{"compound": "MgLuPdAg", "space_group": "F4̄3m", "method": "SevenNet-0 (machine-learned potential)", "formation energy [eV per atom]": -0.59}
{"compound": "Li₃SbSe₂S₂", "space_group": "Fmm2", "method": "r2SCAN+D3(BJ)", "energy of mixing from Li3SbS4 and Li3SbSe4 in the I-42m structure [meV/atom]": 2.825}
{"compound": "W₅Cr", "space_group": "P4/mmm", "method": "HSE06", "calculated band gap [eV]": 0.00}
{"compound": "MgZr₃", "space_group": "Fmmm", "method": "PBEsol", "volume [Å³ per atom]": 21.6}
{"compound": "CrFe₂Pd₂", "space_group": "I4/mmm", "system": "at 3 GPa", "method": "r2SCAN", "remark": "doubtful", "volume [Å³ per atom]": 13.4}
{"compound": "InSiTe₃", "space_group": "C2/m", "method": "r2SCAN+SOC", "mean electron effective mass [electron masses]": 0.52}
{"compound": "Zn₂SSe", "space_group": "R3m", "method": "HSE06", "calculated smallest direct gap [eV]": 2.629}
{"compound": "HSF", "space_group": "P2₁2₁2₁", "method": "HSE06+D3", "remark": "doubtful: two programs disagree under rVV10", "calculated band gap [eV]": 3.55}
{"compound": "LiAgCl₂", "space_group": "P4̄m2", "method": "LDA+U", "calculated band gap [eV]": 2.29}
{"compound": "Sc₂S₃", "space_group": "P2₁/m", "method": "vdW-DF2", "formation energy [eV per atom]": -2.12, "expt.": "Sc2S3 (Fddd): formation enthalpy = -1171.5 kJ/mol (298 K)"}
{"compound": "Y2LuAlO", "space_group": "P4/mmm", "method": "WC", "density of states within about 0.2 eV of the Fermi level [states/eV per atom]": 0.605}
{"compound": "Y₂Sc₆O", "space_group": "Fm3̄m", "method": "PBEsol", "remark": "doubtful", "electron-phonon coupling constant λ": 0.798, "electrons' mean free path at 300 K [nm]": 1.451}
{"compound": "HgZnSe₂", "space_group": "R3m", "method": "HSE06", "calculated band gap [eV]": 0.59}
{"compound": "BeCdSn2Sb2As2", "space_group": "Fmm2", "method": "revTPSS", "remark": "doubtful: it includes the strain energy of another functional's geometry", "energy of mixing from BeCdSn2As4 and BeCdSn2Sb4 in the I-42m structure [meV/atom]": 21.52}
{"compound": "Al₅NAsP₂Sb", "space_group": "Cm", "method": "HSE06", "volume [Å³ per atom]": 19.8}
{"compound": "Ta₃P₅", "space_group": "Cmcm", "system": "+3% biaxial strain in the (010) plane, other dimensions held", "method": "r2SCAN", "remark": "without LO-TO splitting", "highest zone-center phonon frequency [cm⁻¹]": 406}
{"compound": "Pd₈Zn", "space_group": "I4/mmm", "method": "r2SCAN", "lowest optical phonon at the zone centre (negative if imaginary) [cm⁻¹]": 112.4}
{"compound": "TlSiP", "space_group": "R3m", "method": "WC", "remark": "doubtful: it includes the strain energy of another functional's geometry", "formation energy [eV per atom]": 0.20}
{"compound": "LaFe₂P₂", "space_group": "I4/mmm", "system": "at 6 GPa", "method": "r2SCAN+SOC", "density of states within about 0.2 eV of the Fermi level [states/eV per atom]": 0.652}
{"compound": "L21 MnCo₂Ti", "system": "on the lattice of MnCo2Sn", "method": "LDA", "net magnetic moment [μB per atom]": 1.22}
{"compound": "AlN", "space_group": "Fm-3m", "system": "+2.4% biaxial strain in the (001) plane, other dimensions held", "method": "PBEsol", "energy relative to the unstrained cell [meV/atom]": 16.71, "mean in-plane stress, positive in tension [GPa]": 12.84}
{"compound": "Sr2Cu2MgO2Se2", "space_group": "I4/mmm", "method": "r2SCAN", "lowest optical phonon at the zone centre (negative if imaginary) [cm⁻¹]": 36.34, "mean electronic relative permittivity": 5.974, "long-wavelength refractive index (mean over directions)": 2.444}
{"compound": "Ca2CuIn", "space_group": "P4/mmm", "method": "LDA", "remark": "doubtful: it includes the strain energy of another functional's geometry", "formation energy [eV per atom]": -0.26}
{"compound": "Ti5HfCN5", "space_group": "P3m1", "method": "LDA", "remark": "doubtful: it includes the strain energy of another functional's geometry", "formation energy [eV per atom]": -1.95}